| Compound | Case | Method | Cl-Ti separation at the saddle point (bond formed in the reaction) [Å] | S-O separation at the saddle point (bond formed in the reaction) [Å] | Interatomic S-Cl distance in the activated complex (bond cleaved by the reaction) [Å] | Lower bound on the imaginary frequency of the transition state [cm^-1] |
|---|---|---|---|---|---|---|
| anatase TiO2(101) without adsorbates | ligand transfer O* + SO2Cl2 → O-SO2Cl* + Cl*, which hands Cl to a top Ti atom (originally bonded to 5 O), lateral cell area of 1.55 nm² | r2SCAN+rVV10 | 3.16 | 1.66 | 2.30 | 82 |